Computed values

r2SCAN with HSE06 band edges run on Ba3HfF10 in Cmcm, O on F's site, site 8g at 0.16 0.6 0.25 finished: transition level ε(3+/2+) measured from the VBM = 0.19 eV